Calculated properties

At the ωB97X-D3(BJ) level, the bimolecular oxidative-addition reaction between RhCl3(g) and Si2H6(g) producing Rh(SiH3)2Cl3(g) (remark: a species has a lower, rearranged form; an atom bridges the metal and another atom in the product; a species is a high-lying triplet, not what would really form) shows a Hirshfeld atomic charge q(Rh) in the product of 0.35 e.
According to r2SCAN, As impurity at the bcc-Mo Σ11(332)[1-10] STGB (substitutional at the most open Mo site, one solute per 0.93 nm²) (remark: this method missed its lab check) has an E_seg relative to a substitutional site in bulk Mo (negative if bound) of -0.52 eV.
According to r2SCAN, a Zn atom (bonded to 4 O at 1.91 to 2.12 Å) in amorphous oxide with a metal composition of In:Ga:Zn = 1:3:2 (defect-free, melt-quenched sample 6) (remark: such values missed their lab check; a learned potential made the glass) has an electric quadrupole interaction constant C_Q(⁶⁷Zn) of 22.6 MHz and a quadrupole asymmetry parameter η of 0.77.
At the binary-encounter-Bethe (BEB) theory on G0W0 levels//ωB97X-D3(BJ) level, gaseous ReH3 (name: rhenium trihydride) (remark: not checked against measurements; a ground state's spin is unsure) shows a total electron impact ionisation cross-section at 70 eV of 7.62 Å², a total electron impact ionisation cross-section at 100 eV of 7.21 Å², a total electron impact ionisation cross-section at 200 eV of 5.56 Å², a total electron impact ionisation cross-section at 500 eV of 3.21 Å² and a total electron impact ionisation cross-section at 1000 eV of 1.93 Å².
According to r2SCAN, an O atom (neighbours Ga at 1.86 Å (which has 5 O), Ga at 1.93 Å (5 O), In at 2.44 Å (6 O); 2.87 Å from the defect) at an O vacancy (charge +2; the missing O was bonded to 1 In and 2 Ga; nearest metals Ga at 2.1 Å, Ga at 2.4 Å, Ga at 2.8 Å, In at 3.2 Å and Ga at 3.4 Å) in In-Ga-O in the amorphous phase (In:Ga at. ratio 1:2) (remark: not checked against measurements; a learned potential made the glass; includes a lasting rearrangement of the glass; without the cell's charged background, about 0.2 eV higher per unit of positive charge; with the core hole its sign may differ) has an initial-state O 1s core-level binding energy shift relative to the O average in the defect-free film of -0.42 eV and a defect-induced initial-state shift in the O 1s binding energy of the same atom of -0.36 eV.
At the HISS level, an O vacancy in amorphous In-Ga-Mg oxide (In:Ga:Mg = 1:1:1) (Fermi level at the conduction band minimum, against ½O2) (remark: a learned potential made the glass; not checked against measurements) shows a standard deviation of the formation energy over sites, charge state +2 of 0.67 eV.
At the r2SCAN level, the (0001) tantalum disilicide surface in P6222 (C40-type, relaxed 1×1 slab of thickness 19.7 Å, cleaved between layers 2.19 Å apart, each surface terminated by Ta and Si, Ta site at a depth of 0.17 Å from the outermost atom) shows an outward displacement from the ideal bulk position of -0.09 Å, an in-plane displacement from the bulk position of 0.00 Å, a Bader charge of 0.83 e and a d_min(Ta-Si) of 2.518 Å.
According to DD-PBE0 on HSE06 geometries, the Nb_Zr-O_i associate in m-zirconium oxide (charge -2, spin 1/2, about C1 symmetry, nucleus: O with 2 Zr at 2.03 to 2.13 Å and 1 Nb at 2.06 Å, 2.06 Å from the atom with the most spin) has a ¹⁷O Fermi contact term of 3.05 MHz, an anisotropic part b of the ¹⁷O hyperfine interaction (A∥ = a_iso + 2b) of -4.11 MHz, a nuclear quadrupole coupling constant of ¹⁷O of -1.69 MHz and a spin density integrated over the atom's Voronoi cell of 0.037 electrons.
According to ωB97X-D3(BJ), the product complex of the gas-phase ligand exchange SiH(N(CH3)2)3 + Zn(C2H5)2 → Si(CH2CH3)(N(CH3)2)3 + ZnH(C2H5) (singlet state) has a r(Zn–H) for the bond made in the reaction of 1.59 Å and a Zn-H MBO (bond formed on reaction) of 0.99.
According to ωB97M-V//r²SCAN+rVV10, the reaction O-In(NMe2)2* + H2O → O-In(NMe2)(OH)* + HNMe2 (co-reactant's ligand exchange; following O-H* + In(NMe2)3 → O-In(NMe2)2* + HNMe2; the grafted In is bonded to two O of the surface) on hydroxylated bixbyite In2O3(111) surface with a bridging OH density of 3.4 nm⁻² (1.78 nm² simulation cell) (remark: r2SCAN+rVV10 missed its lab check on barriers; a higher saddle may lie on the way; the barrier may be largely the molecule's release from another site) has an energy barrier measured from the adsorbed state of 0.80 eV, a relative energy of the transition state (zero = separated reactants) of -0.48 eV, a reverse barrier from the adsorbed products of 0.44 eV and a max(Ej − Ei) over all states i and later states j of the reaction path, including the desorbed state of 1.15 eV.
According to r²SCAN on HSE06 geometries, Mg on Al's site next to Zn on Al's site in wurtzite AlN in P63mc (charge +1, spin 3/2, about C1 symmetry, nucleus: Al with 4 N at 1.87 to 1.91 Å, 1.91 Å from the atom with the most spin, mean of 2 alike) (remark: the ground state is unsure; the isotropic part lacks core polarization) has a ²⁷Al Fermi contact coupling A_iso of -7.45 MHz and a b(²⁷Al) = (A∥ − A_iso)/2 of 0.26 MHz.
At the RPBE on r²SCAN geometries level, vacancy-assisted osmium migration in nickel monosilicide in Pnma (replacing nickel, paired with a nickel vacancy, b the shortest and c the longest axis) (remark: not checked against measurements) shows a solute–vacancy binding energy (positive = attractive) of 0.12 eV.
According to r²SCAN-D4/SMD//B3LYP-D4, the aqueous cleavage of the Si-N bond of Si(NH2)(OH)2-NH2 (a cluster model of silicon nitride) by OH⁻ (3 further explicit waters, etchant at 1 mol/L, associative path) (remark: this method missed its lab check) has a G_rel of the 4th intermediate (adduct, 25 °C, separated reactants as reference) of -2.0 kJ mol⁻¹ and a ΔG(TS4) vs. separated reactants (Si–N cleavage, 25 °C) of 0.3 kJ mol⁻¹.
At the PW6B95-D3(BJ)//ωB97X-D3(BJ) level, an intermediate of the gas-phase silylation Mo(N(CH3)2)4 + SiH2Cl2 → Mo(N(CH3)2)3(SiHCl2) + HN(CH3)2 (total spin 0, its only reacting bonds being the reactant-side Mo-N and the product-side H-N) (remark: not checked against measurements) shows a ΔH(298 K) relative to separated reactants of 59.3 kJ mol⁻¹.
At the r²SCAN+rVV10 level, Pca2₁ Hf0.5Zr0.5O2 with La on 12.5% and W on 6.25% of the cation sites (stress-free, Hf13Zr13La4W2O64 SQS supercell, one configuration) shows a mean bond distance of Hf to its bonded neighbours of 2.132 Å.
According to HSE06, In on Si's site with added H near the interface of pseudomorphic Si0.75Ge0.25 on Si(001) (3.4 Å on the silicon side of interface no. 1) (remark: one site in one model; the passivant doesn't stay bonded at the defect) has a net spin magnetic moment in charge state -2 of 0.00 Bohr magnetons.
At the r²SCAN molecular dynamics level, the recoil ejection of Br from the surface of (110)-oriented aluminum with 4.4 × 10¹⁴ bromine atoms/cm² added to its bare surface (kick along the outward normal to the Br atom, which has 1 Br-Al bond to the surface and is outermost, 0.90 nm² cell at 0 K, one trajectory after a recoil of 3.873 eV, the departing fragment being the kicked atoms with any ligands that hung on them, less any that have broken away) shows a peak force opposing the fragment's departure of 2.02 eV/Å and a Δz at F_max for the departing fragment of 2.07 Å.
According to r²SCAN+rVV10, antipolar orthorhombic Pbca Hf0.5Zr0.5O2 with an uncompensated oxygen-vacancy concentration of 3.12% of O sites (polar-phase (111) in-plane lattice, ε∥ = +2%, this phase in its lowest-energy epitaxial orientation, single quasirandom Hf16Zr16O62 supercell) has an average QTAIM atomic charge of Hf of 2.72 e, an average QTAIM atomic charge of Zr of 2.55 e and an average QTAIM atomic charge of O of -1.36 e.
At the binary-encounter-Bethe (BEB) theory on G0W0 levels//ωB97X-D3(BJ) level, gaseous CrOCl3 (name: trichlorooxochromium) (remark: not checked against measurements) shows a rate coefficient for ionization by electron impact (Maxwell–Boltzmann distribution, k_BT_e = 2 eV) of 2e-16 m³/s, a rate coefficient for ionization by electron impact (Maxwell–Boltzmann distribution, k_BT_e = 3 eV) of 2.1e-15 m³/s, a rate coefficient for ionization by electron impact (Maxwell–Boltzmann distribution, k_BT_e = 5 eV) of 1.6e-14 m³/s and a rate coefficient for ionization by electron impact (Maxwell–Boltzmann distribution, k_BT_e = 10 eV) of 9.4e-14 m³/s.
According to HSE06//r²SCAN+rVV10, the removal of one surface atom as GaBr3(g) on Br/GaAs(110) with 8.9 Br atoms nm⁻² adsorbed on the originally clean surface (in-plane supercell area: 1.35 nm2) (remark: not checked against measurements; a rebuilt layer, which a real surface needn't reach; an upper bound) has a removal energy at the easiest site found, with any ligands taken from the surface of 0.24 eV.
According to rev-vdW-DF2, B interstitial impurity inside a free-standing octahedral (1T) SnS2 monolayer (remark: depends on the cell's size; a carrier spreads over the cell; such values missed their lab check) has a (1+/0) defect level above the top of the valence band of 1.06 eV, a donor ionization energy (1+/0) of 0.43 eV and an absolute (+1/0) transition level (vacuum level = 0) of -5.89 eV.
According to HSE06, the Cr_As defect in alpha-arsenic(III) selenide (occupying 4e with 3 Se neighbours at an average 2.42 Å) (remark: a further charge may be stable; this method missed its lab check) has a lowest charge state that is stable of -1 e.
At the RPBE//r²SCAN+rVV10 level, the etch step (*Si)(*SiF)2SiF + Cl2(g) → (*Si)(*SiF)SiClF + *SiClF (Cl2 breaking the Si-Si chain bond) on F/Si(110) at a coverage of one F on every top-layer Si atom (lateral cell size: 1.25 nm²) (remark: not checked against measurements; other bonds change too) shows a net energy change from non-interacting reactants to product at the preferred site among those tested of -0.67 eV.
At the LAK on r²SCAN geometries level, a metal with a share of the trapped electrons at an O vacancy (charge 0) in amorphous InGaZnO4 of low density (5.53 g/cm³) (remark: such values missed their lab check, which had only other elements; a learned potential made the glass; some sites may ionize in a larger cell; some sites include a lasting rearrangement of the glass) shows a ¹¹⁵In C_Q magnitude (mean of the 3 sites with 5 O neighbors) of 230 MHz.
According to rev-vdW-DF2//r²SCAN+rVV10, the etch step ClF3(g) → ClF (near the surface, with no covalent bond to it) + F (on 1 Hf) + F (on 1 O) (ClF3 breaking its Cl-F bond) on amorphous HfO2 at zero adsorbate coverage (in-plane supercell area: 1.19 nm2) (remark: not checked against measurements; one patch of a glass that a learned potential made) has a ΔE of the same dissociation (separated reactants → most stable product found, not necessarily bonded as written) of -2.71 eV.
According to optB88-vdW//rev-vdW-DF2, the reaction 2 Co(acac)2(g) + 7 Si2Cl6(g) → Co2Si(s) + 13 SiCl2(g) + 6 C2H2(g) + 8 CO(g) + 16 HCl(g) (acac: acetylacetonate) (remark: this method missed its lab check, putting depositions too far uphill) has a ΔE_elec of reaction of 55.53 eV, a Gibbs free energy of reaction at 200 °C and 1 bar partial pressure of each gas of 26.37 eV, a Gibbs free energy of reaction at 300 °C and 1 bar partial pressure of each gas of 21.05 eV and a Gibbs free energy of reaction at 400 °C and 1 bar partial pressure of each gas of 15.76 eV.
At the r2SCAN level, a Zn atom (bonded to 4 O; 3.77 Å from the defect) at an O vacancy holding one H (charge +1; as H on metal; the missing O was bonded to 1 Ga and 2 Zn; nearest metals Zn at 1.8 Å, Ga at 1.8 Å, Ga at 2.8 Å, Zn at 2.9 Å and Zn at 3.4 Å) in amorphous oxide with a metal composition of In:Ga:Zn = 1:3:6 (remark: such values missed their lab check; a learned potential made the glass) shows an electric quadrupole interaction constant C_Q(⁶⁷Zn) of -18.5 MHz and a quadrupole asymmetry parameter η of 0.31.
According to r2SCAN, the Mo_i defect in c-boron monoarsenide (charge state q = 0) has an on-site IFC of Mo (isotropic) of 26.9 eV/Å².
At the r²SCAN+rVV10 level, a rearranged form of fluorinated rutile TiO2(110), with terminal F and bridging F, after replacing 2.6 O per nm² by 2 F each (1.15 nm² cell) (remark: a rebuilt layer, which a real surface needn't reach; from a provisional projection; sensitive to the slab's thickness) shows a mean fluorine–titanium ICOHP for added fluorine that is 2-fold coordinated by titanium and sits over 0.6 Å below at least one of those atoms of -3.20 eV and a bond order (ICOBI) averaged over the bonds from added F to its Ti neighbours (2 bonded, one or more over 0.6 Å higher than the F) of 0.38.
At the r²SCAN on r²SCAN+rVV10 geometries level, a C atom (bonded to H, 2 C and Hf) of intact adsorbed HfCp(NMe2)3 on bare Ir(111) surface (adsorbed at an areal density of 0.98/nm²) (remark: partly dissociated, with a bond stretched by over 18%) shows a ground-state Bader charge of C of -0.14 e, a Bader atomic charge q(C) in the core-hole final state, hole charge counted of -1.30 e and an adsorbate Bader electron gain in the core-hole state (overstates charge transfer) of 0.86.
At the r²SCAN+rVV10 level, one H2O molecule in amorphous Nb2O5 (at one cell's lowest site, centred 2.54 Å from the nearest atom of the undisturbed glass, closest contact H to O 1.55 Å) (remark: not checked against measurements; a learned potential made the glass; for the intact gas, which may also react with the glass) shows an E(host + dissolved gas) − E(host) − E(free gas) of -1.51 eV and a zero-point energy correction to the solution energy of 0.10 eV.
According to HSE06 on r²SCAN+rVV10 geometries, an NbOI2-type monolayer of TiOBr2 (in a form with no polar shift, on the polar form's lattice) (remark: not checked against measurements) has a total energy with respect to the polar structure of 304.51 meV per 8-atom cell.